First-principles data

| Crystal | Symmetry | Case | Method | Result |
|---|---|---|---|---|
| Ba₁₅AgSn₈Te₂₄ | #1 | - | HSEsol | computed VBM–CBM gap 0.35 eV |
| ZrTiAs | #139 | - | r²SCAN | density ρ 6.69 g/cc; signed distance to the hull of all other phases (positive above) -85 meV atom⁻¹; crystal binding energy relative to isolated atoms 5.51 eV per atom; DOS at the Fermi level 0.46 per eV per atom |
| NbFeAl | Amm2 | element: Fe | r2SCAN, calibrated | Mössbauer isomer shift (IS) of iron-57 -0.09 mm/s |
| Ti3W2O12 | Pbcn | - | DD-r2SCANH with spin-orbit coupling | computed VBM–CBM gap 4.56 eV |
| LaNiSi | #109 | NSP calculation | r²SCAN | density ρ 6.12 g/cc; crystal binding energy relative to isolated atoms 5.15 eV per atom; DOS at the Fermi level 0.799 per eV per atom |
| PaPt2Al | P63/mmc | (11-20) surface | r²SCAN | WF 4.00 eV |
| BaTa6O16 | Amm2 | (013) surface | r²SCAN | specific surface energy 1.12 J/m^2 |
| Mg₂Ge₃O₈ | #12 | - | derived from HSE06, and from the study of self-trapping (r2SCAN+rVV10, with the carrier's self-interaction removed), with any spin-orbit correction | computed Eg (incl. any SOC shift) − STH level depth 3.17 eV |